Calculations on the (110) Cr5V3 surface (P4/mmm) (t_film = 6.1 Å) with DFT (r2SCAN) yield a density of states within about 0.2 eV of the Fermi level of 1.204 states/eV per atom.
With DFT (r2SCAN), we obtain for the (001) Rh5Sc6Ge surface (Immm) (t_film = 6.8 Å) (remark: doubtful) a density of states within about 0.2 eV of the Fermi level of 0.422 states/eV per atom.
With SCAN+rVV10, we obtain for FeTa (Pm-3m) a density of states within about 0.2 eV of the Fermi level of 0.622 states/eV per atom, a mean Fermi velocity of 5.313 10⁵ m/s, a spin polarisation near the Fermi level of 58.13 % and a largest spin moment on one atom of 1.426 μB.
Calculations on the (001) Sn4Cu2Ni surface (C2/m) (t_film = 5.1 Å) with DFT (r2SCAN) (remark: doubtful) yield a density of states within about 0.2 eV of the Fermi level of 0.325 states/eV per atom.